Computed values

Ti5Si3 [P63/mcm], jump of one host Ti atom into a neighboring Ti vacancy, Ti(4d) → Ti(6g), d = 3.12 Å, Δr = (-0.08, 0.33, 0.25) in fractional coordinates / RPBE (remark: not checked against measurements) / energy barrier 2.15 eV / energy barrier of the reverse jump 2.88 eV
Y:HfO2 in the antipolar Pbca phase, 12.5 cation% Y, with compensating V_O on 3.12% of O sites, stress-free, Hf28Y4O62 SQS supercell, one configuration / r2SCAN / shortest edge of the pseudocubic cell 5.056 Å / middle edge of the pseudocubic cell 5.123 Å / longest edge of the pseudocubic cell 5.254 Å
gas-phase CF3CF2CH3 fragmenting into CF3CF2CH2 and atomic hydrogen, parent molecule: 1,1,1,2,2-pentafluoropropane / CCSD(T)//ωB97X-D3(BJ) (remark: not checked against measurements) / bond dissociation energy at 0 K 4.47 eV
the third intermediate in the aqueous cleavage of the Al-O bond of Al(OH)2(H2O)-OSi(OH)3 (a cluster model of a silicate of Al) by two HF, 3 further explicit waters, etchant at 1 mol/L, its parts already together, a path on which the metal first binds the new group; at this point: with the bond whole and a new group other than water on the metal / ωB97M-V/SMD//B3LYP-D4 / Al-O Wiberg bond order (bond to the leaving group) 0.31 / intrinsic atomic orbital charge on the central Al 1.50 e / intrinsic atomic orbital charge on the leaving O -0.87 e
gaseous Mo(NMe2), name: (dimethylamido)molybdenum / ωB97M-V//ωB97X-D3(BJ) / change in the cation's energy on relaxing from the neutral's geometry -0.08 eV / change in the anion's energy on relaxing from the neutral's geometry -0.04 eV
AlCl adlayer on the Al-terminated Al3Ti(110) surface, slab cell with a surface area of 1.4 nm² / RPBE//rev-vdW-DF2 (remark: not checked against measurements; the surface itself rearranges) / mean adsorption energy per adsorbate (negative if bound) (8.6 per nm²) -1.39 eV / mean adsorption energy per adsorbate (negative if bound) (11.4 per nm²) -1.12 eV
amorphous 3:2:1 indium-gallium-zinc oxide, Ga atom (neighbours O at 1.79, 1.83 and 1.87 Å; nearest metal Ga at 2.73 Å; 1.84 Å from the defect) with the most spin in its sphere at an O vacancy (charge +1; the missing O was bonded to 2 In and 2 Ga; nearest metals Ga at 1.8 Å, Ga at 1.9 Å, In at 2.2 Å, In at 2.4 Å and Ga at 3.5 Å) / LAK on r²SCAN geometries (remark: a learned potential made the glass; this form is never the stable one in HSE06) / net s spin on the atom (in its PAW sphere) 0.041 electrons / net p spin on the atom (in its PAW sphere) 0.080 electrons / net d spin on the atom (in its PAW sphere) 0.020 electrons
amorphous AlF3, reaction Al(CH3)2* + F* + Al(CH3)3(g) → Al(CH3)3* + AlF(CH3)2(g) at a top Al atom (originally bonded to 5 F), 1.39 nm² slab cell / ωB97M-V//r²SCAN+rVV10 (remark: not checked against measurements; a state may be metastable; one site of one small amorphous model) / reaction energy of the ligand's uptake 0.82 eV
Si(100)-(2×1), with one NH2 and one H on each dimer, and every NH2 on the same side of the row, inhibitor layer of butanethiol (bound by BuSH + NH2* → C4H9S* + NH3), 1.18 nm² cell / rev-vdW-DF2//r²SCAN+rVV10 (remark: r2SCAN+rVV10 missed its lab check on layers' densities and losses; this layer may not form) / reaction energy per added molecule (from 0 to 0.8 per nm²) -0.66 eV / reaction energy per added molecule (from 0.8 to 1.7 per nm²) -0.69 eV / reaction energy per added molecule (from 1.7 to 2.5 per nm²) -0.54 eV / reaction energy per added molecule (from 2.5 to 3.4 per nm²) -0.47 eV
amorphous 5:1:6 indium-gallium-zinc oxide, O atom (neighbours Zn at 2.06 Å (which has 4 O), In at 2.09 Å (4 O), In at 2.12 Å (5 O); 2.04 Å from the defect) at an O vacancy (charge +2; the missing O was bonded to 4 In; nearest metals In at 1.8 Å, In at 2.2 Å, In at 2.2 Å, In at 2.8 Å and In at 3.6 Å) / r2SCAN (remark: not checked against measurements; a learned potential made the glass; includes a lasting rearrangement of the glass; without the cell's charged background, about 0.2 eV higher per unit of positive charge; with the core hole its sign may differ) / initial-state O 1s binding-energy shift (relative to its element's mean in the defect-free film) 0.51 eV / initial-state O 1s binding-energy shift (relative to the same atom without the defect) 1.17 eV
otherwise H-covered Si(001)-2×1, reaction F* + H* → HF(g) (recombinative desorption) at neighbouring atoms of two dimers in one row (Ge-F and Ge-H), 2.36 nm² cell / HSE06-D3(BJ)//r²SCAN+rVV10 with a CCSD(T) cluster correction (remark: not checked against measurements; a state with two lone dangling bonds may have a lower, spin-polarized form) / reaction energy (to the adsorbed products, before desorption) 1.82 eV
AlHF adsorbed on Ir(111) / optB88-vdW//rev-vdW-DF2 (remark: the same calculation in rev-vdW-DF2 missed its lab check; a bond is so stretched that an adsorbate may be little more than its pieces) / formation energy (against Al(s) and HF(g)) -4.03 eV
CH3OH* on Si-terminated PtSi(011) (setting with b < a < c) / optB88-vdW//rev-vdW-DF2 (remark: the same calculation in rev-vdW-DF2 missed its lab check on binding energies) / harmonic free energy of adsorption at 10 Pa (200 °C) 0.40 eV / harmonic free energy of adsorption at 10 Pa (300 °C) 0.64 eV / harmonic free energy of adsorption at 10 Pa (400 °C) 0.87 eV
gas-phase reaction V(NtBu)(OiPr)3 → V(NtBu)H(OiPr)2 + Me2CO / r²SCAN-D4//PBE0-D3(BJ) (remark: not checked against measurements; the saddle lies below the separated products) / activation enthalpy at 298 K (one step) 179.3 kJ/mol
neutral loss of CH2 on electron ionization of gaseous C2H3Cl (products: CHCl⁺ + CH2 + 2 e⁻), parent molecule: chloroethylene / ωB97M-V//ωB97X-D3(BJ) / thermochemical threshold energy at 0 K 16.16 eV
Si at the Σ13 symmetric tilt grain boundary of bcc Mo with boundary plane (431) and tilt axis [-111], 1 solute atom per 1.01 nm² / r2SCAN (remark: not checked against measurements) / free-surface segregation energy from a substitutional site in bulk Mo (negative if bound) (solute at its most stable site on either fracture surface) -1.54 eV